Simulation summary

| crystal | symmetry | system | method | remark | result |
|---|---|---|---|---|---|
| Sc2Se3 (scandium sesquiselenide) | Immm | [010] axis strained uniaxially by +1% | DFT (PBEsol) | - | lowest zone-center optical phonon frequency (negative if imaginary) 69.45 cm^-1 |
| YCsSTe | R3m | - | PET-OMat-S (machine-learned potential) | - | E_form -1.6 eV/atom |
| double antiperovskite Li6OSI2 | - | - | PBEsol+D3(BJ) | - | E_form -1.8 eV/atom |
| Zr2MoHf3C2N4 | Amm2 | - | DFT-LDA | doubtful | spin polarisation of the electronic states near the Fermi level 2.31 % |
| PdKCs2Cl5F | Cm | - | vdW-DF2 | - | E_form -1.8 eV/atom |
| ScFe2VN | P4/mmm | - | DFT (PBEsol) | - | compression modulus 185 GPa |
| InAl3ZnCdO8 | Cm | - | DFT-LDA | - | enthalpy of mixing ΔH_mix from the R3m end members CdZnIn4O8 and CdZnAl4O8 58.57 meV atom⁻¹ |
| TaNbCSe2 | C2/m | - | HSE06+D3(BJ) | - | near-Fermi-level density of states (DOS, window half-width ≈ 0.4 eV) 0.170 states/eV per atom; enthalpy of mixing ΔH_mix from the R-3m end members Nb2CSe2 and Ta2CSe2 -2.501 meV atom⁻¹ |
| inverse perovskite PbSr3O | - | biaxial ε_∥ = +2%, (110) plane | vdW-DF2 | without LO-TO splitting | highest Γ-point phonon frequency 221 cm^-1 |
| IrGe | P2_13 | - | MACE-MPA-0 (machine-learned potential) | - | Voigt–Reuss–Hill shear modulus 48.45 GPa; VRH Young's modulus 135.1 GPa; elastic constant C11 283.4 GPa; elastic constant C12 179.0 GPa; elastic constant C44 46.10 GPa; ν_H 0.395 |
| LiRh2Si2 | P4/mbm | constrained to the Rh2PdSi2 lattice | HISS | - | theoretical energy gap 0.0 eV |
| MoTa2HfO6 | R3 | - | vdW-DF-cx | - | net magnetization 0.0 μB per atom |
| AlInB2N4 | Pm | [001] axis strained uniaxially by -2.25% | r2SCAN meta-GGA | - | V/N 9 Å3/atom |
| AlMn3V2 | P4/mmm | - | PET-OMat-S (machine-learned potential) | - | V/N 12 Å3/atom |
| V6Ge2P | P-62m | - | PET-OMat-S (machine-learned potential) | - | elastic constant C44 97.01 GPa; ν_H 0.297; aggregate compressional wave velocity V_P 6.548 km s⁻¹; v_t (polycrystal) 3.521 km s⁻¹; θ_D from the mean sound velocity 490.9 K |
| ordered GaP0.75Sb0.25 | P3m1 | - | HSE06 hybrid DFT | - | theoretical minimum direct energy gap 0.318 eV |